Computed values

Compound & Method & Remark & Thermochemical threshold at 0 K [eV] \\
\hline
dissociative attachment of a free electron to PH(OH) (gas phase, products P(OH)⁻ and H) & B2GP-PLYP-D3(BJ)//ωB97X-D3(BJ) & not checked against measurements & 2.53 \\
the gas-phase dissociative electron attachment e⁻ + Mo(O)MeCl → MoOCl⁻ + CH3 & r2SCAN-D4//ωB97X-D3(BJ) & not checked against measurements; a ground state's spin is unsure & 1.40 \\
polar dissociation of an isolated PF$_{2}$Br molecule to PF$_{2}$⁺ and Br⁻ by electron impact & PBE0-D3(BJ)//ωB97X-D3(BJ) & not checked against measurements & 8.73 \\
polar dissociation of an isolated CH$_{2}$FI molecule to CHFI⁺ and H⁻ by electron impact & B2GP-PLYP-D3(BJ)//ωB97X-D3(BJ) & not checked against measurements & 11.68 \\
the gas-phase dissociative ionization e⁻ + Ru(EtCp)Me(CO)2 → RuMe(CO)2⁺ + EtCp + 2 e⁻ & PBE0-D3(BJ)//ωB97X-D3(BJ) & not checked against measurements & 11.30 \\
gas-phase dissociative ionization e⁻ + ZrCl3(NMe2) → ZrCl3 + NMe2⁺ + 2 e⁻ & PBE0-D3(BJ)//ωB97X-D3(BJ) & not checked against measurements; a ground state's spin is unsure; the ion is taken intact, though it has a lower isomer & 12.45 \\
gas-phase ion-pair dissociation e⁻ + SiFBrI2 → SiFI2⁺ + Br⁻ + e⁻ & PBE0-D3(BJ)//ωB97X-D3(BJ) & not checked against measurements & 8.10 \\
the gas-phase ion-pair formation e⁻ + InMe(CF3) → In(CF3)⁺ + CH3⁻ + e⁻ & PBE0-D3(BJ)//ωB97X-D3(BJ) & not checked against measurements & 8.96 \\